Calculated properties

K3VO2(SO4)2 (space group P21), holes by HSE06+SOC (remark: The holes are so heavy that they may hop rather than move in bands, which the calculation assumes) → 600 K Seebeck coefficient when doped to 1e+18 carriers per cubic centimeter 821 μV K⁻¹, 600 K Seebeck coefficient when doped to 1e+19 carriers per cubic centimeter 623 μV K⁻¹, 600 K Seebeck coefficient when doped to 1e+20 carriers per cubic centimeter 424 μV K⁻¹, 600 K Seebeck coefficient when doped to 1e+21 carriers per cubic centimeter 226 μV K⁻¹
BaSrAs₄ (space group Pm, No. 6), 600 K by r2SCAN+rVV10 → median speed of the phonons responsible for heat conduction along the easiest heat-flow direction 1.6 km/s, κ-weighted median phonon lifetime for transport along the most conductive direction 2.9 ps